ordered Ba0.5Ca0.5AuAs0.5P0.5 in #12 was studied in hybrid DFT (HSE06), where its alloy formation enthalpy from the P-3m1 parent compounds BaCaAu2As2 and BaCaAu2P2 equals 0.463 meV/atom.